Calculated properties

Se5 Te1 (P1, triclinic); RPBE+D3 (remark: doubtful: it includes the strain energy of another functional's geometry); relative energy taking the C2 atomic ordering with 33% unlike-species pairs as zero -5.941 meV per atom
Al5 Co1 Mo1 Ti1 (P4/mmm, tetragonal), uniaxially strained by +0.5% along [100]; EAM (force field); atomic volume 16 Å³/atom
Au2 Mn1 (I4/mmm, tetragonal); CHGNet 0.3.0 (machine-learned potential); atomic volume 17 Å³/atom
Mo4 S3 Se4 Te1 (Pm, monoclinic), uniaxially strained by +0.5% along [010]; PBE+D3(BJ); strain energy per atom 0.231 meV per atom; uniaxial stress (+ tensile, − compressive) 0.889 GPa
aluminum nitride, uniaxially strained by +1% along [0001]; HSE06@PBE; computed E_gap 5.5 eV [experimental value: unstrained AlN (P63mc): band gap 6.3 eV (direct)]
Cl2 Li1 Na1 (Amm2, orthorhombic); PET-OMAD-S (machine-learned potential); atomic volume 20 Å³/atom
Cd2 Se1 Te1 (R3̄m, rhombohedral); DFT-r2SCAN; atomic volume 26 Å³/atom
Fe3Sn (Pm-3m); DFT-PBE; Debye characteristic temperature from elastic data 363.6 K
B2 O6 Sc1 Y1 (R3̄, rhombohedral), +3% equibiaxial strain in (0001); DFT-r2SCAN; electron effective mass 1.57 m₀
Mg1 O2 Zn1 (R3̄m, rhombohedral), uniaxially strained by +1.2% along [0001]; DFT-PBEsol; electron effective mass 0.25 m₀
cubic SrZrO3 (Pm-3m); DFT-PBEsol; electron effective mass 0.48 m₀
Co5 Ge2 Ni3 Si2 (Pmm2, orthorhombic); DFT-PBE; atomic volume 11 Å³/atom
TiSi2C3 (P3m1); DFT-PBE; electron effective mass 0.98 m₀
Au1 Ga1 Se2 (I4̄2m, tetragonal); DFT-PBE; atomic volume 25 Å³/atom
GeTiO3 (Pm-3m); DFT-r2SCAN; bulk elastic modulus 198 GPa
Mn6 O1 (P3̄1m, trigonal), uniaxially strained by +1.5% along [0001]; DFT-r2SCAN; DOS within ~0.2 eV of EF 1.063 states/eV per atom; strain energy per atom 2.186 meV per atom; uniaxial stress (+ tensile, − compressive) 4.562 GPa